Computed values

orthorhombic Nb₅Fe in Cmmm, #65 by DFT-PBEsol → volume per atom 16.2 Å3/atom
tetragonal Lu₂SbO₂ in I4/mmm, #139 by DFT-HSE06 → volume per atom 18.6 Å3/atom
Cd2ZnO3 in Cc, at 10 GPa by r2SCAN50 → volume per atom 11.0 Å3/atom
hexagonal Mg₂PtZn in P6₃/mmc, #194 by DFT-PBEsol → volume per atom 17.5 Å3/atom